compound; space group; case; theory; remark; result
calcium difluoride; Pnma; neutral hydrogen interstitial, 24-atom host supercell, Ca-rich regime; DFT (PBEsol); -; E_form 3.18 eV
(100)-oriented dirubidium chromium tetrachloride surface; I4/mmm; 5.0 Å thick layer; PBEsol+SOC; -; electron affinity χ 3.79 eV
HgCdMg3SeTe4; P1; -; r2SCAN meta-GGA; -; "directionally averaged hole effective mass (harmonic mean) 0.408 m_e; polycrystalline shear modulus in the Voigt-Reuss-Hill approximation 14.46 GPa; Hill-averaged Young's modulus 38.80 GPa; ΔH_mix relative to Cd4HgSeTe4 (I-4) and Mg4HgSeTe4 (I-4) 0.540 meV atom⁻¹; Poisson's ratio from the Hill-averaged bulk and shear moduli 0.342; polycrystalline longitudinal sound velocity 3.487 km s⁻¹"
ordered Sc0.5In0.5N; R3m; oxygen-on-nitrogen substitution (site 2 of 8), sublattice concentration 1/24; r2SCAN+D3(BJ)-ATM; doubtful: the cell isn't fully relaxed; energy of substitution -2.67 eV
BiInAu; P3m1; -; MACE-MPA-0 (machine-learned potential); without LO-TO splitting; maximum zone-center phonon frequency (no LO-TO splitting) 112 cm-1
SrYAgSe3; P21/m; neutral Y vacancy, 24-atom cell, from the pure elements; r2SCAN+rVV10; -; E_form 8.47 eV
Cs2PoBr6; Fm-3m; neutral vacant bromine site, 36-site supercell; r2SCAN meta-GGA; -; "net spin magnetization integrated over the cell 1 Bohr magnetons; largest on-site spin moment 0.370 Bohr magnetons"
Ge3Si5; P-4m2; P substituting for Si (next to 2 Ge and 2 Si), 1 in 20; GFN1-xTB (tight binding); -; "theoretical widest band gap in the vicinity of the Fermi level 0.326 eV; theoretical highest occupied to lowest unoccupied eigenvalue gap 0.000 eV"
MoW3TaN5; P3m1; neutral oxygen interstitial, 40-site supercell; r2SCAN+D3(BJ)-ATM; -; density of states within about 0.4 eV of the Fermi energy 0.418 states/eV per atom
(110)-oriented AgZr2Sc2 surface; I4/mmm; 6.7 Å thick layer; DFT (PBEsol); -; E_surf 1.38 J m-2
Zr2ZnIn; -; (100) film, about 11 Å thick ({110} on the underlying tetragonal axes), with Ga for the outermost In; HSE06 hybrid DFT; -; density of states within about 0.2 eV of the Fermi energy 0.719 states/eV per atom
(110)-oriented ZnNiCoZr surface; F-43m; 6.3 Å thick layer; DFT (PBEsol); -; E_surf 1.92 J m-2
AsP; -; two-dimensional (2D) nanosheet; HSE06 hybrid DFT; -; "theoretical widest band gap in the vicinity of the Fermi level 2.497 eV; theoretical highest occupied to lowest unoccupied eigenvalue gap 2.497 eV"
Ni3Fe5B4; Amm2; neutral iron antisite on the nickel site (next to 4 B, 5 Fe and 6 Ni), 36-atom simulation cell, with respect to the elemental phases; PET-OMat-S (machine-learned potential); -; E_form -0.23 eV
CuLaO3; R-3c; aluminum-on-copper substitution, sublattice concentration 1/8; r2SCAN meta-GGA; doubtful; energy of substitution -6.07 eV
MgAl2Te4; Ama2; -; MGGAC; -; CBM effective mass 0.28 m_e